| Formula | Symmetry | Functional | Remark | Enthalpy of formation [eV/atom] |
|---|---|---|---|---|
| NbRh₂Zn | I4/mmm | PET-OMat-S (machine-learned potential) | - | -0.5 |
| RbCdPO₄ | I4̄ | r²SCAN | - | -2.2 |
| In4BAs3Sb2 | Cm | HSE06 | doubtful: it includes the strain energy of another functional's geometry | -0.1 |
| HfTeSe2S2 | P-1 | rev-vdW-DF2 | doubtful: it includes the strain energy of another functional's geometry | -0.8 |
| LaGeS | P4/nmm | PET-MAD-S 1.6 (machine-learned potential) | - | -1.6 |
| NbAu₂ | Immm | SCAN | - | -0.3 |
| TiNb₂C₂ | R3̄m | MACE-MPA-0 (machine-learned potential) | - | -0.7 |
| LiBiW₂O₈ | I4̄ | SCAN | doubtful: it includes the strain energy of another functional's geometry | -2.1 |